{"formula": "Ga-for-Ge/Si substitution at the CoSi2(001)/Si0.5Ge0.5(001) heterointerface", "case": "areal density 1.62 × 10¹⁴ cm⁻²", "xc": "r²SCAN", "remark": "another sort of site lies lower; an idealized interface; this method failed its lab check", "Schottky barrier height for electrons [eV]": 0.51, "p-type Schottky barrier height [eV]": 0.09}
{"formula": "hexagonal ZnS(0001)A covered by VH2(111)", "xc": "r2SCAN+rVV10 with HSE06 band edges", "remark": "this method failed a lab check: a barrier's change between two metals on one substrate", "n-type Schottky barrier [eV]": 1.49, "p-type Schottky barrier [eV]": 1.95}
{"formula": "AlP(001) with a Sc3In overlayer", "xc": "r2SCAN with HSE06 band edges", "remark": "this method failed its lab check", "n-type Schottky barrier [eV]": 0.31, "p-type Schottky barrier [eV]": 1.95}
{"formula": "V3Sb on O-terminated diamond(111)", "xc": "r2SCAN with HSE06 band edges", "remark": "this method failed its lab check", "n-type Schottky barrier [eV]": 3.34, "p-type Schottky barrier [eV]": 1.96}
{"formula": "Sc0.8La0.2O1.09N0.27/GaN", "xc": "r2SCAN with hybrid band edges", "remark": "a learned potential made the glass; this method failed a lab check: barrier for electrons", "conduction-band edge of Sc0.8La0.2O1.09N0.27 above that of GaN [eV]": 1.27}
{"formula": "Pt(111) on YF3(111) (β-YF3 structure)", "xc": "r2SCAN+rVV10 with HSE06 band edges", "n-type Schottky barrier [eV]": 5.26}
{"formula": "Zr0.8Ti0.2O1.22N0.52/GaN", "xc": "r2SCAN with hybrid band edges", "remark": "a learned potential made the glass; this method failed a lab check: barrier for electrons", "conduction-band edge of Zr0.8Ti0.2O1.22N0.52 above that of GaN [eV]": 0.373}
{"formula": "MgO(100) covered by Ag3Sn(001)", "xc": "r2SCAN+rVV10 with HSE06 band edges", "remark": "this method failed a lab check: a barrier's change between two metals on one substrate", "n-type Schottky barrier [eV]": 3.49, "p-type Schottky barrier [eV]": 3.20}